Calculated properties

crystal, symmetry, case, method, remark, result
transition state of the gas-phase reaction Ru(C2H5)Cp(CO)2 + SiH3NHSiH3 → Ru(N(SiH3)2)Cp(CO)2 + C2H6, -, "singlet path, step 1 of 2; second reactant: a molecular model of an imide bridge; surface modeled: silicon nitride", ωB97X-D3(BJ), -, magnitude of the imaginary wavenumber 786 cm-1; Ru···H separation in the additional bonding contact between the reactants 1.96 Å; order of the additional ruthenium-hydrogen bond between the two reacting species from Mayer analysis 0.17; sum of Hirshfeld charges on the atoms of the first reactant 0.60 e
"AB-type thermal ALD process for Rh on Rh(211) (A = Rh(cod)Cp, B = CH3OH)", -, "doses: 10 Pa for 2 s then 100 Pa for 10 s, with 5 s purges, cod: 1,5-cyclooctadiene", a mean-field microkinetic model on RPBE//rev-vdW-DF2 (worse than guessing on published processes), "this model missed its lab check; every site acts as a step edge in the model; the precursor already loosens a ligand as it lands; the model has no sink for the precursor's carbon, so any that stays limits growth; no growth of Rh, with solid C favoured; that may be false, as this functional puts deposition too far uphill", net Rh deposition per ALD cycle at 300 °C 0.00 atoms/nm²
a-InGaO (In:Ga = 2:1), -, "Ga atom (neighbours O at 1.84, 1.86, 1.87 and 2.18 Å; H at 2.05 Å; nearest metal Ga at 2.89 Å; 1.92 Å from the defect) at an O vacancy holding one H (charge 0; as H on metal; the missing O was bonded to 2 In and 2 Ga; nearest metals Ga at 1.9 Å, Ga at 2.1 Å, In at 2.2 Å, In at 2.6 Å and Ga at 3.4 Å)", HSE06 on r2SCAN geometries, a learned potential made the glass; the structure isn't a minimum in HSE06; it may ionize in a larger cell; this form is never the stable one in HSE06, s-orbital spin population in the atom's PAW sphere 0.016 electrons; l = 1 projected spin population in the atom's PAW augmentation sphere 0.018 electrons; spin-up minus spin-down d occupation in the atom's PAW sphere 0.009 electrons
wurtzite aluminum nitride, -, "N_i-Zr_Al, charge -2, Cs symmetry", r2SCAN meta-GGA, -, "N–Al separation averaged over 3 neighbours of the defect's nitrogen atom (72-site supercell, single-k-point sampling) 1.976 Å; total spin moment m_spin 0 μ_B"
gas-phase silyl group transfer between NiCl2 and SiHCl3 producing Ni(SiCl3)Cl and HCl, -, -, PBE0-D3(BJ)//ωB97X-D3(BJ), not checked against measurements; the saddle lies below the separated products, 298 K activation enthalpy for the triplet channel measured from the separated-reactant asymptote 90.3 kJ mol⁻¹
amorphous phase of In-Ga-Zn-O with 1:1:4 cation stoichiometry, -, "Ga atom (bonded to 4 O at 1.84 to 1.90 Å), defect-free, quenched sample 6", r2SCAN with semicore states, such values missed their lab check; a learned potential made the glass, gallium-71 quadrupolar coupling C_Q 18.0 MHz
"Mo(110), with half a layer of O in threefold hollows (2×1)", -, "Ti atom (in C9H21O3Ti; bonded to 3 O, and to 2 O of the surface) of reacted Ti(OiPr)4 (split into C9H21O3Ti (on Mo and O) and C3H7O (on Mo)), coverage 0.55 per nm²", RPBE ΔSCF on r2SCAN+rVV10 geometries, "its lab check passed, but had no case like this; its calibration, in a metal, may not carry over; other products may be lower; less sure for a transition metal in a compound", "Ti 2p3/2 core-level binding energy (CLBE, Fermi-level reference, aligned to one measured peak) 456.07 eV"
cluster of 6 Pt atoms on a single layer of 1T-PtSe2, -, "lowest form found, unreacted with the surface", GGA-PBEsol, the same calculation in r2SCAN+rVV10 missed its lab check; rests on an intact structure that is metastable against reacting with the surface; the program warned about an electronic state, E_b = (E_slab + n E_atom − E_cluster/slab)/n 4.67 eV
PH3* → PH2* + H* on the Si-terminated Mo5Si3(110) surface, -, -, optB88-vdW//rev-vdW-DF2, not checked against measurements, "reaction energy E_rxn, non-interacting separate adsorbates -1.00 eV"
tantalum mononitride, No. 187, "P_i, most stable site, P takes a site of N and pushes that atom out, P next to 1 N and 6 Ta, host N displaced off the lattice sites, P taken from PH3 with release of H2", r2SCAN meta-GGA, "not checked against measurements; the small cell strains the interstitial, raising its energy", solution energy without ZPE correction 7.28 eV; dissolution energy including zero-point vibrational energy 7.13 eV
the transition state in the aqueous oxidation of the Si-Si bond of SiH(SiH3)2-SiH3 (a cluster model of silicon) by H2O2, -, "no further explicit waters, etchant at 1 mol/L, one-step oxidation; at this point: 2 Si-O bonds form, Si-Si breaks and O-O breaks", B3LYP-D4/C-PCM, -, Si(central)–Si(leaving) bond length 2.372 Å; magnitude of the imaginary wavenumber 142 cm-1; internuclear distance of the nascent Si–O bond 2.737 Å; angle θ between the incipient bond and the bond to the leaving group (LG) 50 degrees
interstitial F in amorphous In-Ga-O with an In/Ga atomic ratio of 3/1, -, mean over sites, HSE06 + transition-state theory with r2SCAN prefactors, a learned potential made the glass; not checked against measurements; a lower hop is often missed; one hop doesn't show how mobile it is, "log10 of the lowest-barrier F jump rate, s⁻¹, charge state -1, T = 100 °C 0.1; log10 of the lowest-barrier F jump rate, s⁻¹, charge state -1, T = 250 °C 3.7; log10 of the lowest-barrier F jump rate, s⁻¹, charge state -1, T = 400 °C 5.7"